First-principles data

Compound	Symmetry	Case	Method	Remark	Result
elementary step Si2H6(ads) + Cl(ads) → SiH3SiH2(ads) + HCl(ads) on CoSi(100) (Co/Si termination) precovered with 8.5 Cl atoms/nm²	-	lateral cell area: 1.17 nm²	r2SCAN+rVV10//rev-vdW-DF2	the same calculation in rev-vdW-DF2 missed its lab check on clean surfaces' barriers; the surface itself rearranges; the layer rearranges into a higher form than its reference, and a lower one may exist; the slab's lower magnetic state isn't used; it binds differently on the clean surface	energy of the transition state less that on the clean surface, both relative to the gas 4.58 eV
β-Ga2O3	C2/m	P on O's site, on the O site with 3 Ga neighbours at a mean 1.91 Å, net spin 1 μB at charge 0 and 0 μB at charge -1	DD-r2SCAN	one charge is never the lowest (negative U)	mass-weighted displacement ΔQ between the charge states (0/-1) 3.27 amu^½ Å; largest displacement of an atom between the charge states (0/-1) 0.27 Å
α-cristobalite SiO2(101) with 4.9 single silanols per nm²	-	loss peak (mostly the C-H stretch of CH2 bonded to C and N) in the infrared difference spectrum (after less before, reacting groups only, field normal to the surface, 20 cm-1 line width) of the step O-Hf(NEtMe)(OH)2* + H2O → O-Hf(OH)3* + HNEtMe (earlier: Hf(NEtMe)4 binds at O-H and loses NEtMe as HNEtMe, then H2O replaces the grafted group's NEtMe with OH, releasing HNEtMe (twice)), 1.6 nm² cell	r2SCAN+rVV10	not checked against measurements; the product may have lower forms	infrared intensity lost (per cell, as that of one line of the same height) 81 km/mol
an α-In2Se3-type monolayer of AlInS2Se (S-Al-Se-In-S from the bottom)	-	the polar form is the one with its fourfold metal below, lowest form kept from a search in a 1×1 cell, on the polar form's lattice, space group P3m1	r2SCAN+rVV10	not checked against measurements; only roughly relaxed, and may have returned to the polar or another known form	energy relative to the polar form -12.00 meV per 5-atom cell; magnitude of the electrostatic potential step across it 1.88 V; thickness between its outer atomic planes 6.23 Å
amorphous Si3N4 surface bearing 4.3 fluorine atoms and 4.3 NH groups per square nanometer	-	etch step (*N)SiF3 + CH3F(g) → *N(CH3) + SiF4(g) (CH3F breaking the last Si-N back bond; once the site has reacted with 2 HF), initial d(Si-F) = 1.57, 1.58, 1.58 Å and d(Si-N) = 1.67 Å at the reacting Si, 1.67 Å bond broken, cell area 1.16 nm²	RPBE//r2SCAN+rVV10	not checked against measurements; one patch of a glass that a learned potential made; one site of one small amorphous model; the surface is metastable, as it has a lower form	adsorption energy before reaction (negative if bound) 0.01 eV
HfZrO4	#7	yttrium substituting for hafnium complexed with a hydrogen interstitial, polar orthorhombic phase, Hf and Zr in alternate (001) planes, charge +1, spin 1/2, about C1 symmetry, nucleus: Y with 8 O at 2.14 to 3.06 Å and 1 H at 2.74 Å, part of the defect, 2.38 Å from the atom with the most spin	HSE06	-	net spin on the atom (in its Voronoi cell) -0.001 electrons; net d spin on the atom (in its PAW sphere) -0.002 electrons
reaction Ru(cymene)(chd)* → Ru(cyclo[C(C(CH3)2)CHCHC(CH3)CHCH])(chd)* + H* on Ru(0001) precovered with 7.5 O per nm²	-	1.59 nm² cell, chd: 1,3-cyclohexadiene, cymene: p-cymene	harmonic transition-state theory on rev-vdW-DF2	this method missed its lab check on clean surfaces' barriers; any barrier to entering the layer is left out; may be too fast, as any rise to the separated fragments isn't counted	log10 of the reaction probability per collision from the gas (300 °C, if the layer doesn't block it) -0.1
gaseous RhCp(NCMe)	-	name: (acetonitrile)(cyclopentadienyl)rhodium	ωB97M-V//ωB97X-D3(BJ)	-	Rh 4d share of the orbital emptied by vertical ionization 32 %; N 2p share of the orbital emptied by vertical ionization 28 %
clean Pd(111)	-	ordered monolayer of the phosphonic acid C6H7O3P (R-PO(OH)2 → RPO3H* + ½ H2, R = phenyl), grafting density 4.36 molecules/nm², 2 per simulation cell	r2SCAN+rVV10 on rev-vdW-DF2 geometries	this kind of calculation missed its lab check; r2SCAN+rVV10's magnetism here may be an artefact; such changes were mostly too negative; without spin, though the layer may be magnetic	change in work function on coating -1.70 eV
cassiterite (SnO2)	-	diffusion of the Ge_{Sn}-V_{Sn} complex, path: the lowest for long-range travel, charge -4	HSE06	depends on the cell's size; a rival form or path lies close; not checked against measurements	migration volume (positive if pressure raises the barrier) 11.5 Å³; slope of the migration barrier with tensile biaxial strain in the (001) plane -244 meV/%; slope of the migration barrier with tensile strain under uniaxial stress along [100] (minimum over orientations) -55 meV/%; slope of the migration barrier with tensile strain under uniaxial stress along [100] (maximum over orientations) -47 meV/%
gas-phase ligand transfer Rh(hfacac)(CO)2 + Al(CH3)2Cl -> RhCl(CO)2 + Al(hfacac)(CH3)2	-	hfac: hexafluoroacetylacetonate	PBE0-D3(BJ)//ωB97X-D3(BJ)	not checked against measurements	reaction enthalpy at 298 K -4.0 kJ/mol
first transition state in the aqueous cleavage of the Si-N bond of SiH(OH)2-NHSiH3 (a cluster model of silicon nitride) by F⁻ with NH4⁺	-	3 further explicit waters, etchant at 1 mol/L, its parts already together, associative path; at this point: Si-F forms	ωB97M-V/SMD//B3LYP-D4	-	Si-N Wiberg bond order (bond to the leaving group) 0.73; intrinsic atomic orbital charge on the central Si 1.62 e; intrinsic atomic orbital charge on the leaving N -1.18 e; Si-F Wiberg bond order (forming bond) 0.17
O-site vacancy in 1:5 Ga:Zn amorphous oxide (cation atomic ratio)	-	avg. over sites	HISS + transition-state theory with r2SCAN prefactors	a learned potential made the glass; not checked against measurements; in r2SCAN it would probably ionise first at most sites; a larger cell would probably lower r2SCAN's barrier at most sites	log10 of the lowest-barrier hop's rate per second (charge 0, the vacancy moves, at 100 °C) -12.2; log10 of the lowest-barrier hop's rate per second (charge 0, the vacancy moves, at 400 °C) -0.6
a-GaZnO (Ga:Zn = 1:1)	-	O atom (bonded to 2 Ga and 1 Zn; 3.78 Å from the defect) at interstitial H (charge +1; as a hydroxyl; nearest metals Ga at 2.4 Å, Zn at 2.5 Å, Ga at 2.6 Å, Zn at 3.1 Å and Zn at 3.1 Å)	r2SCAN	such values missed their lab check; a learned potential made the glass; includes a lasting rearrangement of the glass	quadrupole coupling C_Q of ¹⁷O 4.09 MHz; field-gradient asymmetry η 0.40
a-InGaO (In:Ga = 3:1)	-	In atom (bonded to 5 O; 3.77 Å from the defect) at an O vacancy with one H 2.3 Å away (charge -1; as H on metal; the missing O was bonded to 3 In; the metals nearest to the vacant site are In at 1.3 Å, In at 2.0 Å, In at 2.5 Å, In at 3.7 Å and In at 3.8 Å)	LAK on r2SCAN geometries	such values missed their lab check, which had only other elements; a learned potential made the glass; the structure isn't a minimum in HSE06; it may ionize in a larger cell; metals trap two of the electrons, and in HSE06 such forms are almost never as stable as charge +1	quadrupole coupling C_Q of ¹¹⁵In 131 MHz
hydroxylated (001) surface of monoclinic HfO2, bearing 7.6 bridging OH groups per square nanometre	-	reaction O-H* + Ta(NMe2)5 → O-Ta(NMe2)4* + HNMe2 (first ligand exchange), lateral cell area of 1.06 nm²	RPBE//r2SCAN+rVV10	not checked against measurements	adsorption energy before reaction (negative if bound) 1.00 eV; reaction energy (from the separated reactants to the separated products) 1.31 eV; reaction energy (from the separated reactants to the separated products, at the best site found) 1.63 eV; reaction energy (from the separated reactants to the adsorbed products, before desorption) 2.61 eV; desorption energy of the gaseous product -1.30 eV